DFT results

Task: estimate the r2SCAN+rVV10 result for MgZn5As4 in Fddd (no spin).
Answer: ΔEf -0.29 eV per atom

Task: estimate the r2SCAN result for ScPtP in Pnma, #62.
Answer: cell volume per atom 15.8 Å³/atom

Q: What does PBEsol give for BaN₄ in I4/mmm, #139?
A: The net magnetization is 0.00 μB per atom.

Task: estimate the r2SCAN result for Ti₄VN₄ in I4/m, #87.
Answer: net magnetization 0.15 μB per atom

Q: What does r2SCAN give for Rb2MoO4 in Fd-3m?
A: The theoretical electronic band gap is 5.01 eV.

Task: estimate the Boltzmann equation in r2SCAN+U result for ordered W₀.₅Mo₀.₅O₂ in I4₁md, #109 (temperature: 300) (remark: without scattering by spins).
Answer: isotropically averaged lattice contribution to the thermal conductivity at 300 K (DFT+U, r2SCAN functional) 26.9 W/(m K), minimum over directions of the lattice thermal conductivity κl at 300 K from Boltzmann transport using r2SCAN with a Hubbard U correction 25.42 W/(m K) and r2SCAN+U Boltzmann-transport phonon thermal conductivity anisotropy factor (highest/lowest direction) at T = 300 K 1.18

Task: estimate the r2SCAN result for Y₂ZrO₅ in Cmcm, #63 (temperature: 300).
Answer: phonon thermal conductivity κph in the direction where it is highest, from the Boltzmann equation with r2SCAN at 300 K 13.53 W/(m K), directionally averaged lattice thermal conductivity κl at 300 K for a monoisotopic composition (Peierls–Boltzmann equation, r2SCAN) 11.33 W/(m K), four-phonon (4ph) share of scattering among the phonons responsible for heat transport at 300 K from the Peierls–Boltzmann equation in r2SCAN 6.1 %, Λ50 at 300 K (phonon BTE, r2SCAN) 57.5 nm, r2SCAN-BTE κl ∥ a at 300 K 11.77 W/(m K) and r2SCAN lattice thermal conductivity κL in the b direction at 300 K from the phonon Boltzmann equation 8.57 W/(m K)

Task: estimate the r2SCAN result for Sc3AsSe2 in R-3m.
Answer: ΔEf -1.78 eV per atom